Simulation summary

crystal & space group & case & functional & min. optical phonon freq. at Γ (imag. as negative) [cm^-1] \\
\hline
ordered Hg$_{0.8}$Cd$_{0.2}$Se$_{0.4}$Te$_{0.6}$ & Imm2, #44 & +1% biaxial strain in the (010) plane, other dimensions held & r2SCAN meta-GGA & 14.33 \\